formula	space group	method	first-neighbor distance r(Ti–C) [angstrom]	first-neighbor distance r(Sc–C) [angstrom]	nearest-neighbour spacing d(Al–Al) [angstrom]
Sc2Ti4Al3C3	C2/c	DFT-r2SCAN	2.09	2.33	2.72